Within RPBE, Ta_3 cluster on the clean distorted cubic TaN(100) surface (lowest-energy structure found, unreacted with the surface) (remark: the same calculation in r2SCAN+rVV10 missed its lab check; rests on an intact structure that is metastable against reacting with the surface; a soft, vacancy-free slab, unlike the real crystal) is found to have an E_b/n relative to isolated adatoms (positive = attractive) of 1.20 eV, a binding energy of one atom to the rest of the adsorbed cluster, relative to an isolated adatom (positive if bound) of 1.78 eV, an energy per metal atom referenced to the bulk phase of the metal of 1.95 eV and an E_bind per atom, free-atom reference (positive = stable) of 5.52 eV.
a 2-atom Pt cluster on bare AlN(10-10) (lowest form found, unreacted with the surface) was studied in HSE06+D3(BJ)//r²SCAN+rVV10 (remark: the same calculation in r2SCAN+rVV10 missed its lab check), where its E_b/n relative to isolated adatoms (positive = attractive) equals 0.20 eV, its binding energy of one atom to the rest of the adsorbed cluster, relative to an isolated adatom (positive if bound) equals 0.41 eV and its E_bind per atom, free-atom reference (positive = stable) equals 4.26 eV.
Within rev-vdW-DF2, a supported cluster of 5 molybdenum atoms on bare β-Si3N4(0001) (lowest-energy structure found, unreacted with the surface) (remark: the same calculation in r2SCAN+rVV10 missed its lab check; an atom lies within the surface; the surface is metastable, as it has a lower form) is found to have an E_b/n relative to isolated adatoms (positive = attractive) of -0.03 eV, a binding energy of one atom to the rest of the adsorbed cluster, relative to an isolated adatom (positive if bound) of -0.73 eV, an energy per metal atom referenced to the bulk phase of the metal of 1.10 eV, an E_bind per atom, free-atom reference (positive = stable) of 5.66 eV and an energy to split into supported clusters of 3 and 2 atoms of -1.71 eV.
a 6-atom Mo cluster on CH3-terminated Si(111), with one CH3 per top-layer Si atom (lowest-energy structure found, unreacted with the surface) was studied in r²SCAN+rVV10 (remark: this method missed its lab check; an atom lies within the surface; includes the cost of raising sunken adatoms to the surface; rests on an intact structure that is metastable against reacting with the surface), where its E_b/n relative to isolated adatoms (positive = attractive) equals 0.93 eV and its binding energy of one atom to the rest of the adsorbed cluster, relative to an isolated adatom (positive if bound) equals 2.57 eV.
a 2-atom W cluster on Ru(0001), with a full layer of H in fcc hollows (minimum-energy geometry found, adsorbate–surface reaction allowed) was studied in RPBE (remark: the same calculation in r2SCAN+rVV10 missed its lab check; it reacts with the surface, and a lower structure may well be missing), where its E_b/n relative to isolated adatoms (positive = attractive) equals 0.89 eV, its energy per metal atom referenced to the bulk phase of the metal equals 1.97 eV and its E_bind per atom, free-atom reference (positive = stable) equals 5.68 eV.
Within rev-vdW-DF2, a 4-atom Ni cluster on α-cristobalite SiO2(101) with 4.9 single silanols per nm² (lowest form found, unreacted with the surface) (remark: the same calculation in r2SCAN+rVV10 missed its lab check; may include a change of the surface itself; rests on an intact structure that is metastable against reacting with the surface; a cluster changed between flat and heaped in this method; the flat form isn't level) is found to have an E_b/n relative to isolated adatoms (positive = attractive) of 1.08 eV, a binding energy of one atom to the rest of the adsorbed cluster, relative to an isolated adatom (positive if bound) of 1.74 eV, an energy per metal atom referenced to the bulk phase of the metal of 2.29 eV and an energy to split into supported clusters of 2 and 2 atoms of 2.37 eV.
a 3-atom Ag cluster on bare α-Al2O3(0001) (lowest form found, unreacted with the surface) was studied in GGA-PBEsol (remark: the same calculation in r2SCAN+rVV10 missed its lab check; the flat form isn't level), where its E_b/n relative to isolated adatoms (positive = attractive) equals 1.04 eV, its binding energy of one atom to the rest of the adsorbed cluster, relative to an isolated adatom (positive if bound) equals 0.94 eV, its energy per metal atom referenced to the bulk phase of the metal equals 1.38 eV and its E_bind per atom, free-atom reference (positive = stable) equals 1.71 eV.
Co_6 cluster on 1L-MoSe2 (lowest-energy structure found, unreacted with the surface) was studied in HSE06+D3(BJ)//r²SCAN+rVV10 (remark: the same calculation in r2SCAN+rVV10 missed its lab check; the program warned about an electronic state), where its E_b/n relative to isolated adatoms (positive = attractive) equals 0.85 eV and its E_bind per atom, free-atom reference (positive = stable) equals 2.05 eV.